First-principles data

[BEEF-vdW] CoFe2Rh6Zr3 [C2/m] (remark: not the ground state; doubtful): E_form = -0.51 eV per atom
[DFT-HSE06] AgBaLaS3 [Cmcm], uniaxial strain ε = +1.5% along [001] (remark: without LO-TO splitting): top zone-centre optical mode = 267 cm-1
[BLYP] Ge4IrRu [P4/mmm]: average DOS within approximately ±0.2 eV of the Fermi level = 0.698 states/eV per atom
[DFT-PBEsol] InGa6P7 [Imm2]: distance from Ga to its farthest first-shell neighbor = 2.372 Å
[DFT-HSE06] Sc2SbBi [P63/mmc] (remark: without LO-TO splitting): top zone-centre optical mode = 260 cm-1
[DFT-PBEsol] PtRh2 [Immm]: room-temperature resistivity = 5.8 μΩ-cm
[DFT-PBEsol] Ga2SbTe3Se [Cm] (remark: doubtful: the cell and its end members may not have kept one structure): energy of mixing ΔE_mix (reference states: Ga2SbSe4 and Ga2SbTe4, both in space group I4/m) = -1.661 meV per atom
[DFT-r2SCAN] Zr2Si2TeSe [P4mm], +1% biaxial strain in the (110) plane: lattice strain Δd/d0 of the (110) planes = -0.295 %
[DFT-PBEsol] GeIrRu [P-62m] (remark: without LO-TO splitting): top zone-centre optical mode = 304 cm-1
[DFT (LDA)] AlAsGaSb [Cc]: hole effective mass (harmonic mean over directions) = 0.139 m₀, Hill-averaged shear modulus GH = 38.09 GPa, Hill-averaged Young's modulus = 95.43 GPa, maximum zone-centre phonon frequency ω_max of the modelled cell = 350.1 cm-1, energy of mixing ΔE_mix (reference states: Al2AsSb and Ga2AsSb, both in space group I-42d) = 3.522 meV per atom, νH = 0.253
[HLE17] AsCdGaS [R3m]: hole effective mass (harmonic mean over directions) = 0.153 m₀
[GFN1-xTB (tight binding)] Ti2Ge5C7 [R3m]: conduction-band effective mass = 2.50 m₀